Calculated properties

Compound	Symmetry	Functional	Result
TiNbGe (titanium niobium germanide)	No. 139	DFT (r2SCAN)	average Bader volume of Ti 11.7 Å3; average Bader volume of Nb 16.1 Å3; average Bader volume of Ge 23.1 Å3
UB12	Fm-3m	DFT (r2SCAN)	average Bader volume of U 16.0 Å3; average Bader volume of B 7.3 Å3
LaRhZn11	C2/m	DFT (r2SCAN)	average Bader volume of La 21.7 Å3; average Bader volume of Rh 18.4 Å3; average Bader volume of Zn 14.9 Å3
Al4GeO8	No. 12	DFT (r2SCAN)	average Bader volume of Al 3.4 Å3; average Bader volume of Ge 6.0 Å3; average Bader volume of O 13.6 Å3